First-principles data

RPBE//rev-vdW-DF2 gives the reaction CCHC(O)CCHC* → CCHC(C)O* + CHC* on Mo(110) an activation barrier from the adsorbed reactant of 0.72 eV.
RPBE//rev-vdW-DF2 gives surface decomposition of SiH2N(CH3)2* to SiHN(CH3)2* + H* on the Si termination of CoSi2(111) an activation barrier from the adsorbed reactant of 0.59 eV.
rev-vdW-DF2 predicts that SiHBr* → SiBr* + H* on the Si-terminated C54-TiSi2(111) surface (remark: this method missed its lab check) has an activation barrier from the adsorbed reactant of 0.51 eV.
r²SCAN+rVV10//rev-vdW-DF2 gives C2H6* dissociation to C2H5* + H* at the (111) surface of copper (remark: the same calculation in rev-vdW-DF2 missed its lab check) an activation barrier from the adsorbed reactant of 1.37 eV and an energy of the transition state relative to the gas-phase reactant of 1.09 eV.
optB88-vdW//rev-vdW-DF2 gives the formation of 2 O* from O2* on Rh(111) carrying 1.9 EtCp groups/nm² (1.57 nm² cell) (remark: the same calculation in rev-vdW-DF2 missed its lab check on clean surfaces' barriers) an activation barrier from the adsorbed reactant of 0.05 eV and a reverse activation barrier from the separately adsorbed products of 2.39 eV.
RPBE//rev-vdW-DF2 predicts that the reaction Ru(chd)(CO)3* → Ru(cyclo[CH2CHCHCHCHCH])(CO)3* + H* on Ru(0001) precovered with 7.5 O per nm² (1.59 nm² cell, chd: 1,3-cyclohexadiene) has an activation barrier from the adsorbed reactant of 1.66 eV, an energy of the transition state relative to the gas-phase reactant of 1.61 eV and an energy of the transition state less that on the clean surface, both relative to the gas of 1.88 eV.
rev-vdW-DF2 predicts that the reaction Al(N(CH3)2)2* → Al(N(CH3)2)* + N(CH3)2* on Al-terminated RuAl(100) (remark: this method missed its lab check) has an activation barrier from the adsorbed reactant of 0.94 eV.
rev-vdW-DF2 gives the reaction TiI* → Ti* + I* on Si-terminated TiSi(210) (axes b < c < a) (remark: this method missed its lab check; the top lies below the separated reactants or products) an activation barrier from the adsorbed reactant of 0.96 eV.
rev-vdW-DF2 gives surface decomposition of NbCl3* to NbCl2* + Cl* on the Si termination of NbSi2(10-12) (remark: this method missed its lab check; the surface itself rearranges) an activation barrier from the adsorbed reactant of 0.46 eV.
RPBE//rev-vdW-DF2 predicts that the reaction TiBr3* → TiBr2* + Br* on N/Ti-terminated TiN(100) has an activation barrier from the adsorbed reactant of 0.72 eV.
rev-vdW-DF2 gives C2H4(ads) → CH2CH(ads) + H(ads) on Al3Sc(111) with mixed Al/Sc termination (remark: this method missed its lab check) an activation barrier from the adsorbed reactant of 1.01 eV and an energy of the transition state relative to the gas-phase reactant of 0.02 eV.
optB88-vdW//rev-vdW-DF2 gives Mo(NH3)(PF3)_ads → Mo(PF3)_ads + NH3_ads on Mo2N(001) (β phase, Mo/N surface termination) (remark: the same calculation in rev-vdW-DF2 missed its lab check) an activation barrier from the adsorbed reactant of 0.42 eV.
optB88-vdW//rev-vdW-DF2 gives the reaction Al(N(CH3)2)3I* → Al(N(CH3)2)2I* + N(CH3)2* on Al-terminated θ-CuAl2(001) (remark: the same calculation in rev-vdW-DF2 missed its lab check; DFT didn't follow the whole path) an activation barrier from the adsorbed reactant of 0.62 eV.
r²SCAN+rVV10//rev-vdW-DF2 gives C2H4* dissociation to CH2CH* + H* at the (111) surface of iridium (remark: the same calculation in rev-vdW-DF2 missed its lab check) an activation barrier from the adsorbed reactant of 0.20 eV and an energy of the transition state relative to the gas-phase reactant of -1.40 eV.
r²SCAN+rVV10//rev-vdW-DF2 gives the reaction CH3CO* → CH3C* + O* on Al/Rh-terminated RhAl(110) (remark: the same calculation in rev-vdW-DF2 missed its lab check) an activation barrier from the adsorbed reactant of 1.22 eV.
r²SCAN+rVV10//rev-vdW-DF2 gives the reaction CH2CNH* → CH2CN* + H* on Si-terminated TaSi2(10-12) (remark: the same calculation in rev-vdW-DF2 missed its lab check) an activation barrier from the adsorbed reactant of 1.31 eV and an energy of the transition state relative to the gas-phase reactant of -1.34 eV.
optB88-vdW//rev-vdW-DF2 gives the elementary step Ta(NH)F2(ad) → TaF2(ad) + NH(ad) on ε-TaN(10-11) terminated by N atoms (remark: the same calculation in rev-vdW-DF2 missed its lab check; the saddle has no imaginary mode on a rigid slab) an activation barrier from the adsorbed reactant of 0.71 eV.
RPBE//rev-vdW-DF2 gives the reaction CH3CH(CH3)NCCHN* → CH3C(CH3)NCCHN* + H* on Al/Co-terminated CoAl(110) an activation barrier from the adsorbed reactant of 1.00 eV.
RPBE//rev-vdW-DF2 predicts that the reaction C2H6* → 2 CH3* on Si-terminated tetragonal WSi2(112) (remark: the reactant is unbound in this method, so this means little) has an activation barrier from the adsorbed reactant of 2.03 eV.
r²SCAN+rVV10//rev-vdW-DF2 gives decomposition of surface-bound RuCl(CO)3 to RuCl(CO)2* and CO* on Ru/Si-terminated CsCl-type RuSi (110) (remark: the same calculation in rev-vdW-DF2 missed its lab check; the saddle has no imaginary mode on a rigid slab) an activation barrier from the adsorbed reactant of 0.28 eV.
r²SCAN+rVV10//rev-vdW-DF2 gives the Al(CH3)Br2* → Al(CH3)Br* + Br* step on the Al-terminated γ-TiAl(110) slab (remark: the same calculation in rev-vdW-DF2 missed its lab check; the slab's lower magnetic state isn't used) an activation barrier from the adsorbed reactant of 0.14 eV and an energy of the transition state relative to the gas-phase reactant of -1.79 eV.
optB88-vdW//rev-vdW-DF2 gives the reaction PO* → O* + P* on Co(0001) (remark: the same calculation in rev-vdW-DF2 missed its lab check) an activation barrier from the adsorbed reactant of 0.59 eV.
RPBE//rev-vdW-DF2 predicts that dissociation of adsorbed cyclo[CH(SiCl2)CHCHCHCH] into cyclo[CH(SiCl)CHCHCHCH]* and Cl* on Ni/Si-terminated NiSi(111) (remark: the top lies below the separated reactants or products) has an activation barrier from the adsorbed reactant of -0.08 eV.
rev-vdW-DF2 gives AlH(CH3)2* → AlH(CH3)* + CH3* on Al/Ni-terminated NiAl(110) (remark: this method missed its lab check) an activation barrier from the adsorbed reactant of 0.39 eV and an energy of the transition state relative to the gas-phase reactant of -1.40 eV.